Relaxed structures from a DFT study of these cases:
- hydridodimethylaluminium adsorbed on a full inhibitor layer of aniline (bound by aniline → C6H6N* + ½ H2; 4.5 per nm²) on bare TiN(100)
- the reaction [C6H5N]H* + AlHMe2 → [C6H5N]AlHMe* + CH4 (AlHMe2 = hydridodimethylaluminium) at a full inhibitor layer of aniline (bound by aniline → C6H6N* + ½ H2; 4.5 per nm²) on bare TiN(100)
- the reaction AlHMe2 → C2H6Al* + H* (by C-H scission, on the surface's metal atoms; AlHMe2 = hydridodimethylaluminium) at a full inhibitor layer of aniline (bound by aniline → C6H6N* + ½ H2; 4.5 per nm²) on bare TiN(100)
- hydridodimethylaluminium adsorbed on a full inhibitor layer of aniline (bound by aniline → C6H6N* + ½ H2; 4.5 per nm²), less one molecule per cell, on bare TiN(100)
- the reaction [C6H6N]* + AlHMe2 → Me* + [C6H6N]AlHMe* (AlHMe2 = hydridodimethylaluminium) at a full inhibitor layer of aniline (bound by aniline → C6H6N* + ½ H2; 4.5 per nm²), less one molecule per cell, on bare TiN(100)
- the reaction AlHMe2 → C2H6Al* + H* (by C-H scission, on the surface's metal atoms; AlHMe2 = hydridodimethylaluminium) at a full inhibitor layer of aniline (bound by aniline → C6H6N* + ½ H2; 4.5 per nm²), less one molecule per cell, on bare TiN(100)

They can include metastable forms and reference structures, such as a clean host or a free molecule. Learned potentials proposed many of the starting structures, and made any amorphous part.

A slab (C42H42N87Ti80), relaxed in r2SCAN+rVV10 with the first 80 atoms held:
251
Lattice="13.3585 0 0 0 13.3585 0 0 0 27.5" pbc="T T F"
N 0 0 6
N 6.679 0 6
Ti 4.676 0.668 6
Ti 11.355 0.668 6
N 2.672 1.336 6
N 9.351 1.336 6
Ti 0.668 2.004 6
Ti 7.347 2.004 6
N 5.343 2.672 6
N 12.023 2.672 6
Ti 3.34 3.34 6
Ti 10.019 3.34 6
N 1.336 4.008 6
N 8.015 4.008 6
Ti 6.011 4.676 6
Ti 12.691 4.676 6
N 4.008 5.343 6
N 10.687 5.343 6
Ti 2.004 6.011 6
Ti 8.683 6.011 6
N 0 6.679 6
N 6.679 6.679 6
Ti 4.676 7.347 6
Ti 11.355 7.347 6
N 2.672 8.015 6
N 9.351 8.015 6
Ti 0.668 8.683 6
Ti 7.347 8.683 6
N 5.343 9.351 6
N 12.023 9.351 6
Ti 3.34 10.019 6
Ti 10.019 10.019 6
N 1.336 10.687 6
N 8.015 10.687 6
Ti 6.011 11.355 6
Ti 12.691 11.355 6
N 4.008 12.023 6
N 10.687 12.023 6
Ti 2.004 12.691 6
Ti 8.683 12.691 6
Ti 0 0 8.112
Ti 6.679 0 8.112
N 4.676 0.668 8.112
N 11.355 0.668 8.112
Ti 2.672 1.336 8.112
Ti 9.351 1.336 8.112
N 0.668 2.004 8.112
N 7.347 2.004 8.112
Ti 5.343 2.672 8.112
Ti 12.023 2.672 8.112
N 3.34 3.34 8.112
N 10.019 3.34 8.112
Ti 1.336 4.008 8.112
Ti 8.015 4.008 8.112
N 6.011 4.676 8.112
N 12.691 4.676 8.112
Ti 4.008 5.343 8.112
Ti 10.687 5.343 8.112
N 2.004 6.011 8.112
N 8.683 6.011 8.112
Ti 0 6.679 8.112
Ti 6.679 6.679 8.112
N 4.676 7.347 8.112
N 11.355 7.347 8.112
Ti 2.672 8.015 8.112
Ti 9.351 8.015 8.112
N 0.668 8.683 8.112
N 7.347 8.683 8.112
Ti 5.343 9.351 8.112
Ti 12.023 9.351 8.112
N 3.34 10.019 8.112
N 10.019 10.019 8.112
Ti 1.336 10.687 8.112
Ti 8.015 10.687 8.112
N 6.011 11.355 8.112
N 12.691 11.355 8.112
Ti 4.008 12.023 8.112
Ti 10.687 12.023 8.112
N 2.004 12.691 8.112
N 8.683 12.691 8.112
N 13.354 0.006 10.24
Ti 4.685 0.656 10.229
Ti 11.341 0.667 10.234
N 2.677 1.331 10.246
N 9.351 1.332 10.241
Ti 0.688 2.027 10.212
Ti 7.36 1.989 10.236
N 5.343 2.678 10.242
N 12.019 2.679 10.238
Ti 3.315 3.345 10.227
Ti 9.987 3.356 10.224
Ti 6.056 4.691 10.23
Ti 12.724 4.69 10.22
N 4.01 5.344 10.246
N 10.688 5.344 10.246
Ti 1.967 6.012 10.229
Ti 8.648 6.006 10.224
Ti 4.702 7.337 10.228
Ti 11.385 7.331 10.223
N 2.681 8.008 10.249
N 9.359 8.01 10.239
Ti 0.677 8.675 10.224
Ti 7.348 8.678 10.235
N 5.339 9.359 10.242
N 12.015 9.352 10.236
Ti 3.308 10.03 10.235
Ti 9.982 10.038 10.22
Ti 12.729 11.338 10.216
Ti 6.055 11.365 10.234
N 4.014 12.02 10.249
N 10.687 12.024 10.244
Ti 1.994 12.684 10.224
Ti 8.644 12.688 10.222
N 6.672 0.004 10.261
N 1.339 4.013 10.255
N 8.016 4 10.259
N 0.001 6.684 10.257
N 6.681 6.685 10.263
N 1.338 10.682 10.252
N 8.015 10.682 10.255
Ti 5.352 2.659 12.221
Ti 12.041 2.662 12.217
Ti 4.011 5.351 12.235
Ti 9.35 8.025 12.218
Ti 5.36 9.344 12.225
Ti 12.037 9.358 12.22
Ti 3.988 12.029 12.249
Ti 10.69 12.03 12.229
Ti 13.353 13.349 12.23
N 4.643 0.67 12.329
Ti 9.348 1.33 12.272
Ti 2.644 1.352 12.283
N 0.654 1.996 12.289
N 7.34 1.984 12.311
N 3.362 3.345 12.34
N 10.039 3.347 12.311
N 6.016 4.677 12.346
N 12.674 4.676 12.321
Ti 10.694 5.338 12.254
N 8.704 6.016 12.334
N 4.662 7.352 12.344
N 11.343 7.367 12.326
Ti 2.663 8.021 12.256
N 0.668 8.673 12.304
N 7.358 8.683 12.338
N 10.036 10.02 12.339
N 6.01 11.354 12.342
N 12.676 11.365 12.35
N 2 12.693 12.334
N 8.691 12.698 12.325
N 11.364 0.669 12.384
N 2.017 6.019 12.355
N 3.351 10.025 12.351
Ti 1.368 4.026 12.488
Ti 8.038 3.999 12.496
Ti 6.666 6.669 12.523
Ti 13.324 6.687 12.519
Ti 1.343 10.683 12.498
Ti 6.65 13.342 12.522
Ti 8.057 10.684 12.557
H 10.079 2.068 14.155
H 10.6 6.341 14.299
H 4.863 4.821 14.445
H 3.224 8.858 14.384
N 6.471 0.114 14.503
H 3.105 1.907 14.524
N 1.255 3.824 14.465
N 8.019 3.769 14.476
N 13.259 6.647 14.503
N 6.689 6.794 14.52
N 1.153 10.548 14.472
N 8.096 10.778 14.511
H 10.047 8.925 14.653
H 5.354 11.047 14.735
H 6.948 0.958 14.816
H 0.587 4.493 14.838
H 7.337 7.509 14.846
H 0.454 11.189 14.834
H 7.562 11.614 14.761
C 2.132 1.619 14.934
H 7.374 4.404 14.938
H 0.793 6.893 14.928
C 9.409 1.834 14.979
C 1.143 2.617 15.097
C 11.044 5.886 15.182
C 2.564 8.724 15.24
C 8.431 2.794 15.337
H 2.739 12.964 15.345
C 5.113 5.176 15.44
C 12.412 6.112 15.442
C 1.495 9.629 15.421
H 10.488 0.062 15.501
C 1.967 0.351 15.481
C 5.056 11.751 15.506
C 5.583 13.059 15.477
C 6.085 6.19 15.591
C 9.608 9.205 15.609
C 8.594 10.183 15.645
C 9.734 0.775 15.82
C 0.009 2.292 15.87
H 9.145 5.287 15.932
H 12.599 3.046 16.018
H 3.784 7.184 16.089
C 0.832 0.044 16.221
C 10.2 5.364 16.153
C 2.937 7.839 16.246
C 13.225 1.032 16.425
H 3.735 3.83 16.365
C 5.213 0.565 16.529
H 5.564 1.59 16.504
C 4.496 4.585 16.534
C 7.897 2.69 16.641
C 0.799 9.558 16.649
H 3.952 10.287 16.609
C 4.296 11.313 16.587
C 12.881 5.757 16.727
H 10.93 7.944 16.722
H 0.738 12.43 16.689
C 10.125 8.665 16.78
H 13.303 10.21 16.801
C 6.424 6.554 16.915
C 8.106 10.562 16.916
H 12.347 0.818 17.024
H 7.185 3.442 16.973
H 0.568 5.923 16.956
H 7.32 11.307 16.968
C 9.134 0.648 17.063
H 7.174 7.326 17.068
C 10.685 5.003 17.402
C 8.242 1.641 17.474
C 2.261 7.815 17.459
C 4.442 0.124 17.588
C 1.182 8.68 17.645
C 3.991 12.165 17.639
C 12.035 5.211 17.677
H 9.369 13.17 17.708
C 4.84 4.965 17.826
C 5.812 5.952 18
C 9.632 9.052 18.021
H 10.017 4.587 18.146
C 8.612 10 18.074
H 2.568 7.129 18.239
H 4.181 0.819 18.378
H 7.79 1.583 18.458
H 3.399 11.812 18.474
H 12.439 4.942 18.647
H 0.621 8.66 18.573
H 4.361 4.505 18.682
H 10.04 8.621 18.927
H 6.095 6.263 19
H 8.207 10.309 19.032

A slab (AlC44H49N87Ti80), relaxed in r2SCAN+rVV10 with the first 80 atoms held:
261
Lattice="13.3585 0 0 0 13.3585 0 0 0 27.5" pbc="T T F"
N 0 0 6
N 6.679 0 6
Ti 4.676 0.668 6
Ti 11.355 0.668 6
N 2.672 1.336 6
N 9.351 1.336 6
Ti 0.668 2.004 6
Ti 7.347 2.004 6
N 5.343 2.672 6
N 12.023 2.672 6
Ti 3.34 3.34 6
Ti 10.019 3.34 6
N 1.336 4.008 6
N 8.015 4.008 6
Ti 6.011 4.676 6
Ti 12.691 4.676 6
N 4.008 5.343 6
N 10.687 5.343 6
Ti 2.004 6.011 6
Ti 8.683 6.011 6
N 0 6.679 6
N 6.679 6.679 6
Ti 4.676 7.347 6
Ti 11.355 7.347 6
N 2.672 8.015 6
N 9.351 8.015 6
Ti 0.668 8.683 6
Ti 7.347 8.683 6
N 5.343 9.351 6
N 12.023 9.351 6
Ti 3.34 10.019 6
Ti 10.019 10.019 6
N 1.336 10.687 6
N 8.015 10.687 6
Ti 6.011 11.355 6
Ti 12.691 11.355 6
N 4.008 12.023 6
N 10.687 12.023 6
Ti 2.004 12.691 6
Ti 8.683 12.691 6
Ti 0 0 8.112
Ti 6.679 0 8.112
N 4.676 0.668 8.112
N 11.355 0.668 8.112
Ti 2.672 1.336 8.112
Ti 9.351 1.336 8.112
N 0.668 2.004 8.112
N 7.347 2.004 8.112
Ti 5.343 2.672 8.112
Ti 12.023 2.672 8.112
N 3.34 3.34 8.112
N 10.019 3.34 8.112
Ti 1.336 4.008 8.112
Ti 8.015 4.008 8.112
N 6.011 4.676 8.112
N 12.691 4.676 8.112
Ti 4.008 5.343 8.112
Ti 10.687 5.343 8.112
N 2.004 6.011 8.112
N 8.683 6.011 8.112
Ti 0 6.679 8.112
Ti 6.679 6.679 8.112
N 4.676 7.347 8.112
N 11.355 7.347 8.112
Ti 2.672 8.015 8.112
Ti 9.351 8.015 8.112
N 0.668 8.683 8.112
N 7.347 8.683 8.112
Ti 5.343 9.351 8.112
Ti 12.023 9.351 8.112
N 3.34 10.019 8.112
N 10.019 10.019 8.112
Ti 1.336 10.687 8.112
Ti 8.015 10.687 8.112
N 6.011 11.355 8.112
N 12.691 11.355 8.112
Ti 4.008 12.023 8.112
Ti 10.687 12.023 8.112
N 2.004 12.691 8.112
N 8.683 12.691 8.112
N -0.001 0.003 10.231
Ti 11.372 0.611 10.22
Ti 4.697 0.653 10.215
N 2.678 1.33 10.237
N 9.361 1.328 10.241
Ti 0.673 2.015 10.223
Ti 7.352 1.997 10.23
N 5.34 2.677 10.242
N 12.016 2.669 10.248
Ti 3.313 3.355 10.222
Ti 9.995 3.352 10.222
Ti 6.06 4.685 10.23
Ti 12.733 4.695 10.223
N 4.007 5.342 10.248
N 10.689 5.347 10.247
Ti 1.958 6.001 10.221
Ti 8.642 5.994 10.215
Ti 4.698 7.328 10.22
Ti 11.382 7.348 10.234
N 2.671 8.01 10.238
N 9.359 8.016 10.241
Ti 0.653 8.694 10.245
Ti 7.346 8.677 10.224
N 5.338 9.357 10.239
Ti 3.313 10.032 10.219
Ti 10.023 10.067 10.234
Ti 6.05 11.373 10.229
N 4.005 12.023 10.242
N 10.689 12.022 10.24
Ti 1.957 12.679 10.224
Ti 8.674 12.673 10.237
N 6.685 0.004 10.258
N 1.338 4.005 10.252
N 8.02 3.997 10.255
N 6.677 6.683 10.256
N 13.355 6.691 10.262
N 12.014 9.355 10.255
N 1.329 10.684 10.261
N 8.019 10.678 10.256
Ti 12.696 11.352 10.252
Ti 9.358 1.335 12.226
Ti 2.677 1.351 12.229
Ti 5.354 2.662 12.224
Ti 12.036 2.675 12.225
Ti 3.998 5.343 12.239
Ti 10.681 5.344 12.235
Ti 2.665 8.024 12.22
Ti 9.333 8 12.212
Ti 5.345 9.34 12.222
Ti 3.999 12.029 12.232
N 4.649 0.669 12.318
N 11.354 0.681 12.333
N 0.67 2.009 12.318
N 7.357 2.003 12.325
N 3.363 3.329 12.341
N 10.043 3.328 12.34
N 6.008 4.676 12.334
N 12.681 4.677 12.339
N 2.02 6.011 12.324
N 8.695 6.013 12.323
N 4.645 7.346 12.326
N 11.321 7.34 12.338
N 0.679 8.687 12.341
N 7.346 8.67 12.315
Ti 12.023 9.35 12.335
N 3.354 10.013 12.339
N 10.012 10.013 12.329
N 6.001 11.362 12.34
N 12.684 11.364 12.336
N 2.016 12.7 12.323
N 8.69 12.695 12.314
Ti 0.002 0.008 12.409
Ti 6.649 0.001 12.518
Ti 1.36 3.985 12.549
Ti 8.053 3.993 12.538
Ti 6.652 6.672 12.506
Ti 13.336 6.658 12.521
Ti 1.37 10.685 12.549
Ti 8.018 10.674 12.463
Ti 10.683 12.029 12.607
H 0.086 0.009 14.161
H 11.974 9.363 14.329
H 2.231 1.42 14.433
H 2.791 8.454 14.441
H 9.609 8.562 14.399
N 6.585 0.244 14.482
N 1.378 3.981 14.497
N 8.099 4.032 14.499
H 5.115 4.627 14.521
N 13.331 6.815 14.484
N 6.592 6.864 14.487
N 7.913 10.654 14.48
N 1.427 10.779 14.51
H 9.619 1.786 14.57
H 5.105 11.368 14.63
C 10.664 12.072 14.644
H 11.785 4.624 14.671
H 0.515 7.641 14.733
H 7.157 1.043 14.752
H 1.072 4.902 14.812
H 7.673 4.913 14.786
H 7.135 7.671 14.785
H 7.387 11.463 14.798
H 1.012 11.668 14.803
H 9.689 12.389 15.026
H 11.446 12.775 14.963
C 2.146 1.862 15.422
C 2.488 8.787 15.431
C 9.304 8.879 15.393
Al 11.166 10.349 15.417
C 9.219 2.12 15.527
C 5.167 5.147 15.473
C 8.386 9.964 15.533
C 1.64 3.164 15.57
C 8.453 3.299 15.603
C 11.9 5.183 15.596
C 5.925 6.331 15.568
C 12.698 6.343 15.608
C 1.816 10.018 15.578
C 5.182 11.926 15.559
C 5.926 13.122 15.591
H 10.229 7.159 16.303
H 2.867 0.077 16.354
H 3.345 7.061 16.355
C 2.461 1.069 16.513
H 4.067 3.629 16.5
C 2.848 8.009 16.519
C 9.612 8.032 16.478
H 10.186 0.524 16.57
C 4.604 4.564 16.599
C 9.578 1.414 16.669
H 10.788 3.767 16.743
H 4.174 10.417 16.684
C 4.67 11.377 16.726
C 6.045 0.426 16.83
C 11.355 4.686 16.771
C 6.039 6.926 16.84
C 12.882 6.996 16.844
H 6.591 1.362 16.873
C 1.422 3.619 16.887
C 8.067 3.729 16.893
H 0.128 7.894 16.871
H 6.596 7.851 16.934
C 8.018 10.29 16.87
C 1.573 10.444 16.9
H 1.024 4.618 17.036
H 7.49 4.642 16.987
H 7.394 11.161 17.036
H 1.104 11.409 17.05
C 11.713 10.443 17.293
H 12.342 11.325 17.437
C 9.16 8.33 17.743
H 12.219 9.58 17.721
C 2.255 1.545 17.804
C 2.571 8.441 17.811
C 9.182 1.853 17.927
C 4.745 5.154 17.851
C 8.386 9.488 17.926
H 10.799 10.617 17.87
C 4.82 12.028 17.945
C 1.719 2.82 17.976
C 8.424 3.019 18.024
C 11.555 5.337 17.984
C 5.465 6.343 17.957
C 12.321 6.5 18.008
C 1.935 9.669 17.987
C 5.499 13.245 17.981
H 9.416 7.692 18.578
H 2.503 0.925 18.656
H 4.303 4.689 18.723
H 2.846 7.828 18.66
H 9.465 1.298 18.812
H 4.414 11.59 18.849
H 5.614 0.42 18.918
H 11.126 4.933 18.893
H 5.58 6.826 18.921
H 12.486 7.029 18.94
H 8.054 9.758 18.923
H 1.537 3.202 18.975
H 8.108 3.384 18.996
H 1.72 10.032 18.986

A slab (AlC44H49N87Ti80), relaxed in r2SCAN+rVV10 with the first 80 atoms held:
261
Lattice="13.3585 0 0 0 13.3585 0 0 0 27.5" pbc="T T F"
N 0 0 6
N 6.679 0 6
Ti 4.676 0.668 6
Ti 11.355 0.668 6
N 2.672 1.336 6
N 9.351 1.336 6
Ti 0.668 2.004 6
Ti 7.347 2.004 6
N 5.343 2.672 6
N 12.023 2.672 6
Ti 3.34 3.34 6
Ti 10.019 3.34 6
N 1.336 4.008 6
N 8.015 4.008 6
Ti 6.011 4.676 6
Ti 12.691 4.676 6
N 4.008 5.343 6
N 10.687 5.343 6
Ti 2.004 6.011 6
Ti 8.683 6.011 6
N 0 6.679 6
N 6.679 6.679 6
Ti 4.676 7.347 6
Ti 11.355 7.347 6
N 2.672 8.015 6
N 9.351 8.015 6
Ti 0.668 8.683 6
Ti 7.347 8.683 6
N 5.343 9.351 6
N 12.023 9.351 6
Ti 3.34 10.019 6
Ti 10.019 10.019 6
N 1.336 10.687 6
N 8.015 10.687 6
Ti 6.011 11.355 6
Ti 12.691 11.355 6
N 4.008 12.023 6
N 10.687 12.023 6
Ti 2.004 12.691 6
Ti 8.683 12.691 6
Ti 0 0 8.112
Ti 6.679 0 8.112
N 4.676 0.668 8.112
N 11.355 0.668 8.112
Ti 2.672 1.336 8.112
Ti 9.351 1.336 8.112
N 0.668 2.004 8.112
N 7.347 2.004 8.112
Ti 5.343 2.672 8.112
Ti 12.023 2.672 8.112
N 3.34 3.34 8.112
N 10.019 3.34 8.112
Ti 1.336 4.008 8.112
Ti 8.015 4.008 8.112
N 6.011 4.676 8.112
N 12.691 4.676 8.112
Ti 4.008 5.343 8.112
Ti 10.687 5.343 8.112
N 2.004 6.011 8.112
N 8.683 6.011 8.112
Ti 0 6.679 8.112
Ti 6.679 6.679 8.112
N 4.676 7.347 8.112
N 11.355 7.347 8.112
Ti 2.672 8.015 8.112
Ti 9.351 8.015 8.112
N 0.668 8.683 8.112
N 7.347 8.683 8.112
Ti 5.343 9.351 8.112
Ti 12.023 9.351 8.112
N 3.34 10.019 8.112
N 10.019 10.019 8.112
Ti 1.336 10.687 8.112
Ti 8.015 10.687 8.112
N 6.011 11.355 8.112
N 12.691 11.355 8.112
Ti 4.008 12.023 8.112
Ti 10.687 12.023 8.112
N 2.004 12.691 8.112
N 8.683 12.691 8.112
N 0 0.003 10.226
Ti 11.37 0.61 10.22
Ti 4.69 0.652 10.222
N 2.677 1.33 10.241
N 9.361 1.326 10.242
Ti 0.677 2.013 10.218
Ti 7.352 1.995 10.231
N 5.341 2.676 10.239
N 12.017 2.671 10.248
Ti 3.313 3.348 10.224
Ti 9.992 3.352 10.223
Ti 6.059 4.687 10.227
Ti 12.733 4.698 10.221
N 4.008 5.343 10.247
N 10.686 5.346 10.245
Ti 1.962 6.007 10.223
Ti 8.64 5.996 10.218
Ti 4.7 7.333 10.22
Ti 11.378 7.347 10.231
N 2.672 8.014 10.241
N 9.357 8.015 10.247
Ti 0.653 8.683 10.245
Ti 7.348 8.684 10.23
N 5.339 9.359 10.241
N 12.013 9.352 10.232
Ti 3.317 10.033 10.241
Ti 10.02 10.065 10.227
Ti 6.051 11.373 10.229
Ti 12.691 11.352 10.247
N 10.688 12.022 10.234
Ti 1.965 12.687 10.236
Ti 8.678 12.669 10.239
N 6.686 0.003 10.258
N 1.339 4.007 10.25
N 8.019 3.997 10.255
N 6.678 6.686 10.256
N 13.355 6.687 10.26
N 1.327 10.684 10.273
N 8.02 10.68 10.257
N 4.005 12.022 10.25
Ti 9.36 1.334 12.228
Ti 5.356 2.662 12.217
Ti 12.038 2.678 12.222
Ti 10.677 5.346 12.234
Ti 4.001 5.35 12.239
Ti 2.67 8.033 12.226
Ti 9.329 8.004 12.23
Ti 5.344 9.344 12.228
Ti 3.992 12.024 12.245
N 4.652 0.669 12.323
N 11.359 0.686 12.324
Ti 2.661 1.341 12.261
N 0.67 2.013 12.307
N 7.356 1.998 12.323
N 3.369 3.34 12.325
N 10.04 3.328 12.346
N 6.005 4.674 12.326
N 12.684 4.675 12.332
N 2.022 6.015 12.33
N 8.69 6.013 12.331
N 4.646 7.349 12.327
N 11.321 7.336 12.33
N 0.668 8.678 12.342
N 7.348 8.677 12.323
Ti 12.014 9.322 12.309
N 10.024 10.014 12.316
N 6.009 11.363 12.333
N 12.689 11.363 12.298
N 8.702 12.692 12.323
Ti 0.011 0.034 12.4
N 3.34 10.022 12.389
Ti 1.328 10.698 12.45
N 2.013 12.692 12.353
Ti 1.371 3.996 12.524
Ti 8.046 3.99 12.536
Ti 13.335 6.649 12.535
Ti 6.649 6.67 12.51
Ti 8.041 10.674 12.523
Ti 6.656 13.351 12.516
Ti 10.709 12.033 12.648
H 0.118 0.104 14.143
H 12.015 9.322 14.185
H 3.201 1.907 14.325
H 9.619 8.427 14.403
H 2.18 8.512 14.441
N 6.609 0.202 14.475
N 1.387 3.89 14.476
N 8.023 4.004 14.496
H 4.894 4.7 14.493
N 13.269 6.729 14.498
N 6.561 6.817 14.483
N 8.065 10.639 14.482
H 9.519 1.747 14.566
H 11.615 4.595 14.58
N 0.925 10.878 14.636
H 5.288 11.242 14.569
C 10.976 12.143 14.633
H 7.136 1.026 14.757
H 7.584 4.881 14.781
H 0.447 7.543 14.791
H 7.198 7.544 14.809
H 7.679 11.519 14.822
H 1.053 11.887 14.782
H 0.911 4.686 14.895
H 11.424 13.074 14.992
Al 12.313 10.714 15.073
C 2.497 1.832 15.157
H 10.081 11.886 15.209
C 1.606 2.897 15.398
C 4.957 5.241 15.435
C 9.164 8.651 15.367
C 2.188 8.916 15.448
C 9.098 2.067 15.519
C 11.768 5.101 15.531
C 5.817 6.352 15.542
C 8.432 9.843 15.535
C 5.321 11.777 15.512
C 8.334 3.248 15.596
C 12.627 6.214 15.6
C 5.993 13.012 15.576
C 1.618 10.171 15.666
H 3.389 0.026 15.887
C 2.685 0.822 16.092
H 10.037 6.915 16.26
H 3.129 7.176 16.277
H 3.673 3.857 16.443
C 9.475 7.824 16.436
C 2.713 8.155 16.485
H 10.03 0.445 16.553
H 10.581 3.691 16.606
C 4.303 4.731 16.55
H 4.354 10.209 16.584
C 9.434 1.343 16.656
C 0.961 2.928 16.651
C 11.195 4.574 16.681
C 4.813 11.185 16.657
C 6.065 0.298 16.826
C 5.95 6.948 16.814
H 6.548 1.266 16.89
C 7.917 3.658 16.883
H 0.3 3.756 16.877
C 12.855 6.778 16.873
H 0.158 7.631 16.949
H 6.591 7.815 16.918
C 8.1 10.2 16.862
H 7.331 4.566 16.977
C 12.006 10.336 16.981
C 1.64 10.666 16.974
H 7.576 11.133 17.035
H 10.932 10.167 17.097
H 1.208 11.639 17.167
C 2.011 0.855 17.306
H 12.525 9.499 17.446
C 1.159 1.923 17.579
H 12.241 11.235 17.564
C 9.096 8.173 17.725
C 4.473 5.312 17.801
C 2.672 8.641 17.785
C 9.027 1.775 17.913
C 11.428 5.147 17.925
C 5.303 6.426 17.919
C 8.427 9.379 17.927
C 4.918 11.819 17.89
H 2.189 0.084 18.044
C 8.266 2.939 18.012
C 12.264 6.258 18.008
C 2.138 9.905 18.018
C 5.536 13.065 17.96
H 0.646 1.979 18.533
H 9.346 7.527 18.557
H 3.056 8.041 18.599
H 3.968 4.9 18.666
H 9.294 1.209 18.796
H 10.97 4.723 18.81
H 4.524 11.346 18.78
H 5.611 0.226 18.909
H 5.449 6.899 18.884
H 8.153 9.687 18.93
H 7.936 3.292 18.983
H 12.46 6.727 18.966
H 2.102 10.302 19.026
